Simulation summary

With detailed balance with unit sticking on r2SCAN+rVV10//rev-vdW-DF2, we obtain for the cyclic adsorbate cyclo[CH(CH3)CH2CH2CH2CH2CH2] on a Mo(110) slab (remark: the same calculation in rev-vdW-DF2 missed its lab check on binding energies) a base-10 logarithm of the desorption rate constant in s⁻¹ at 200 °C of 6.9, a base-10 logarithm of the desorption rate constant in s⁻¹ at 300 °C of 8.5 and a base-10 logarithm of the desorption rate constant in s⁻¹ at 400 °C of 9.6.